Computed values

B2 caesium chloride, (1 1 0) surface, top layer CsCl, then CsCl | r2SCAN+rVV10 | surface relaxation Δz of the outer Cs atoms (relative to the slab center, outward positive) -0.02 Å | surface relaxation Δz of the outer Cl atoms (relative to the slab center, outward positive) -0.03 Å
β-sodium metaaluminate, (1 1 0) surface, top layer NaO, then Na | r2SCAN | surface relaxation Δz of the outer Na atoms (relative to the slab center, outward positive) 0.29 Å | surface relaxation Δz of the outer O atoms (relative to the slab center, outward positive) 0.05 Å
SrSn3Se4 in #65, (1 1 0) surface, top layer half a plane of Sn, then 2 Se | r2SCAN+rVV10 | surface relaxation Δz of the outer Sn atoms (relative to the slab center, outward positive) -0.29 Å
strontium metaphosphate (SrP2O6) in #14, (0 0 1) surface, top layer Sr, then O | r2SCAN | surface relaxation Δz of the outer Sr atoms (relative to the slab center, outward positive) -0.49 Å
double perovskite Sr2MnReO6, (0 1 0) surface, top layer O, then O | r2SCAN | surface relaxation Δz of the outer O atoms (relative to the slab center, outward positive) -0.26 Å
YGa in #63, (0 1 0) surface, top layer Y, then Ga | r2SCAN | surface relaxation Δz of the outer Y atoms (relative to the slab center, outward positive) -0.11 Å
In2Se5 in #12, (1 1 -2) surface, top layer Se, then In | r2SCAN+rVV10 | surface relaxation Δz of the outer Se atoms (relative to the slab center, outward positive) -0.01 Å
NiPt8 in I4/mmm, (301) surface, ending in NiPt8 over NiPt8 | r2SCAN | surface relaxation Δz of the outer Pt atoms (relative to the slab center, outward positive) 0.00 Å | surface relaxation Δz of the outer Ni atoms (relative to the slab center, outward positive) -0.02 Å
Sr3Ti2O5F4 in I4/mmm, (101) surface, ending in half a plane of Sr over O | r2SCAN | surface relaxation Δz of the outer Sr atoms (relative to the slab center, outward positive) -0.19 Å
Ba2Cu3P4 in #72, (0 1 0) surface, top layer half a plane of Cu, then Ba | r2SCAN | surface relaxation Δz of the outer Cu atoms (relative to the slab center, outward positive) -0.54 Å
LaRh2Sn4 in Pnma, (001) surface, ending in Sn over Rh (out of RhSn), half a plane of La, Sn (out of RhSn), Sn, Sn and 2 Rh | r2SCAN | surface relaxation Δz of the outer Sn atoms (relative to the slab center, outward positive) -0.14 Å
SrRuO4 in #88, (1 0 1) surface, top layer Sr, then O | r2SCAN | surface relaxation Δz of the outer Sr atoms (relative to the slab center, outward positive) -0.33 Å
Sn5TeSe4 in I4, (130) surface, ending in Sn5TeSe4 over Sn5TeSe4 | r2SCAN+rVV10 | surface relaxation Δz of the outer Te atoms (relative to the slab center, outward positive) 0.10 Å
CaPd2P2 in I4/mmm, (101) surface, ending in half a plane of Ca over Pd | r2SCAN | surface relaxation Δz of the outer Ca atoms (relative to the slab center, outward positive) -0.29 Å
La4B2CI5 in C2/m, (100) surface, ending in 2 I over LaI2 | r2SCAN+rVV10 | surface relaxation Δz of the outer I atoms (relative to the slab center, outward positive) 0.02 Å
Cs2U2O7 in C2/m, (20-1) surface, ending in O over O and U | r2SCAN | surface relaxation Δz of the outer O atoms (relative to the slab center, outward positive) -0.12 Å
cubic strontium ferrate(IV), (2 1 0) surface, top layer half a plane of SrO, then FeO2 | r2SCAN | surface relaxation Δz of the outer Sr atoms (relative to the slab center, outward positive) -0.26 Å | surface relaxation Δz of the outer O atoms (relative to the slab center, outward positive) -0.12 Å
Sr3Ga3SbSi2O14 in #150, (10-10) surface, top layer O, then Sr | r2SCAN | surface relaxation Δz of the outer O atoms (relative to the slab center, outward positive) -0.13 Å
ScAuAl in #190, (10-10) surface, top layer Sc, then Sc and 2 Au | r2SCAN | surface relaxation Δz of the outer Sc atoms (relative to the slab center, outward positive) -0.16 Å
Ba3CaSn2 in Ibam, (010) surface, ending in Ba over Sn | r2SCAN | surface relaxation Δz of the outer Ba atoms (relative to the slab center, outward positive) -0.11 Å
SrSbF5 in #57, (0 1 1) surface, top layer F, then 2 F | r2SCAN | surface relaxation Δz of the outer F atoms (relative to the slab center, outward positive) 0.14 Å
Mg8Ga in #139, (3 0 1) surface, top layer Mg8Ga, then Mg8Ga | r2SCAN | surface relaxation Δz of the outer Mg atoms (relative to the slab center, outward positive) 0.06 Å | surface relaxation Δz of the outer Ga atoms (relative to the slab center, outward positive) -0.14 Å
half-Heusler MgPdSb, (1 0 0) surface, top layer half a plane of Pd, then MgSb | r2SCAN | surface relaxation Δz of the outer Pd atoms (relative to the slab center, outward positive) -0.34 Å
BaPd4B in #62, (0 1 1) surface, top layer BaPd, then PdB | r2SCAN | surface relaxation Δz of the outer Pd atoms (relative to the slab center, outward positive) -0.20 Å | surface relaxation Δz of the outer Ba atoms (relative to the slab center, outward positive) -0.06 Å